We ran r2SCAN on the (001) surface of tin sulfide Sn$_4$S$_5$ (#87) and found that its surface energy per unit area is 0.20 J/m2. We ran r2SCAN on Zn$_3$Li$_5$NaSe$_3$S$_3$ (#157) and found that its hydrostatic piezoelectric charge coefficient is 15.6 pC/N, its lowest principal piezoelectric d coefficient (E ∥ polar axis) is -0.4 pC/N, its max. piezoelectric shear coefficient d$_{shear}$ is 49.3 pC/N and its k²_max (thickness-shear mode) is 20.4 %. When ordered HgAlSbTe$_{0.5}$Se$_{0.5}$ (#35) is calculated with HSE06, the calculated smallest valence-to-conduction band separation at the same k-point is 0.37 eV. When Mg$_4$P$_6$N$_{12}$Te (#217) is calculated with r2SCAN, Reuss's bound at 300 K, the r2SCAN-calculated K$_{Reuss}$ at 300 K is 149.4 GPa. When tellurium dioxide (TeO$_2$) (#19) is calculated with r2SCAN+D4, the ΔH$_f$ is -1.10 eV per atom. When TeO2 (P41212) is measured, the formation enthalpy is -323.42 kJ/mol, or -1.1174 eV/atom (298 K). When CdIn intermetallic (#88) is calculated with r2SCAN, the avg. imaginary dielectric constant from band-to-band transitions (800–2500 nm) is 81.1, the mean absorption cross section per unit volume of a small sphere in water at wavelengths from 700 to 1350 nm is 1.9 μm² per μm³ and the mean absorption cross section per unit volume of a small sphere in water at wavelengths from 400 to 700 nm is 7.8 μm² per μm³. We ran r2SCAN on the (311) surface of Tl2Ta4O11 (C2/c) and found that its surface energy per unit area is 0.85 J/m2. When the (110) surface of Y$_2$MgAu$_6$ intermetallic (#139) is calculated with r2SCAN, the surface energy per unit area is 0.87 J/m2. We ran r2SCAN on the (20$\bar{2}$1) surface of nickel titanium telluride NiTiTe$_2$ (#164) and found that its surface energy per unit area is 0.39 J/m2. When GeSiSe$_3$ (#12) is calculated with HSE06 with spin-orbit coupling, on the junction's k-mesh, the calculated band gap of the junction material with spin-orbit coupling is 1.54 eV. When the iron palladium oxide FePdO$_2$ (#166) is calculated with r2SCAN+U, the calculated density is 6.87 g cm⁻³, the E$_{compound}$ − E$_{competing}$ phases is 63 meV per atom and the total density of states (TDOS) at E$_F$ is 0.13 per eV per atom. We ran r2SCAN+U on the nickel iron fluoride Ni$_2$FeF$_6$ (#60) (remark: without scattering by spins) and found that its BTE-calculated LTC along the a axis at 300 K using r2SCAN+U is 4.17 W m-1 K-1, its κ$_{lat}$,b (300 K, BTE, r²SCAN+U) is 5.55 W m-1 K-1, its c-axis lattice thermal conductivity at 300 K from the Boltzmann transport equation with r2SCAN+U is 5.45 W m-1 K-1, its largest principal value of the r2SCAN+U BTE lattice thermal conductivity tensor at 300 K is 5.55 W m-1 K-1 and its directionally averaged isotopically pure lattice thermal conductivity κ$_{lat}$ at 300 K from the Boltzmann transport equation with r²SCAN+U is 5.11 W m-1 K-1. We ran r2SCAN+U on LiV2O5 (Cmc21) and found that its calculated density is 3.14 g cm⁻³ and its E$_{compound}$ − E$_{competing}$ phases is 49 meV per atom. We ran HSE06 on the strontium tantalum nitride SrTa$_2$N$_4$ (#4) and found that its high-frequency dielectric constant ε$_∞$ is 5.22, its min. optical phonon freq. (Γ point) is 49 1/cm and its ω$_{max}$(Γ) with LO–TO splitting is 1021 1/cm. We ran PBEsol, with HSE06's band energies on SrCaO2 (P4/mmm) and found that its percentage of n-type resistivity due to acoustic-phonon scattering, rounded to the nearest 5% is 0.00 %, its electron transport lifetime τ$_{tr}$ is 13 fs, its mobility of electrons along the most favourable axis, calculated with full matrix elements is 40 cm² V⁻¹ s⁻¹, its abs(S) at n$_e$ = 10¹⁸ cm⁻³ (same model) is 470 μV K⁻¹, its DOS effective mass m*$_d$ of electrons with HSE06 band energies is 1.17 m_0 and its basal-plane electron mobility (tetragonal, trigonal or hexagonal crystal) is 40 cm² V⁻¹ s⁻¹. When TiVC2 (Fd-3m) is calculated with r2SCAN with the coupling to phonons, the γ (r2SCAN, with SOC correction if any) is 5.62 mJ/(mol K²). When Ti$_6$Sb$_2$N (#164) is calculated with r2SCAN, the calculated density is 6.28 g cm⁻³, the E$_{compound}$ − E$_{competing}$ phases is 40 meV per atom, the E$_{coh}$ is 5.02 eV per atom and the total density of states (TDOS) at E$_F$ is 0.94 per eV per atom. We ran ensemble Monte Carlo (on r2SCAN's valleys corrected by HSE06) on aluminum sulfide (Al$_2$S$_3$) (#167) (remark: with couplings borrowed from higher states) and found that its electron drift velocity reduction from E$_{peak}$ to 2E_peak is 23 %, its maximum electron drift velocity is 1.36 10⁷ cm/s, its electric field to reach 90% of the maximum electron drift velocity is 170 kV/cm, its Monte Carlo electron mobility along the field is 170 cm² V⁻¹ s⁻¹, its field strength at which the electron drift velocity v$_d$ peaks is 250 kV/cm and its mean electron energy ⟨E⟩ (F = 100 kV/cm) is 0.058 eV. We ran r2SCAN on the (130) surface of cesium rubidium gold oxide Cs$_5$Rb$_4$AuO (#63) and found that its surface energy per unit area is 0.08 J/m2. We ran r2SCAN on the (501) surface of ScZr4Os5 (P4/m) and found that its work function Φ is 3.53 eV. We ran r2SCAN on the zinc tungsten molybdenum nitride Zn$_4$W$_4$Mo$_3$N$_{14}$ (#187) and found that its ΔH$_f$ is -0.40 eV per atom. When In$_8$BH$_4$I$_7$ (#216) is calculated with r2SCAN+rVV10, the calculated E$_g$ is 1.20 eV. We ran r2SCAN+rVV10 on IrPdPt intermetallic (#129) and found that its calculated density is 18.69 g cm⁻³, its E$_{compound}$ − E$_{competing}$ phases is 16 meV per atom, its E$_{coh}$ is 6.07 eV per atom and its total density of states (TDOS) at E$_F$ is 1.06 per eV per atom. When the lithium gold phosphide Li$_2$AuP (#216) (temperature: 300) is calculated with Boltzmann equation in PET-MAD, on a structure that the potential relaxed and DFT didn't, the average phonon broadening relative to mode frequency at 300 K from the BTE with a machine-learning force field is 24.16 %.